* ω-tantalum in P6/mmm: r2SCAN lowest Γ-point phonon frequency excluding acoustic modes (imaginary reported as negative) -98.93 cm-1
* orthorhombic CoCrO4 (cobalt chromate) in Cmcm: PBEsol net magnetization 0.5 μB per atom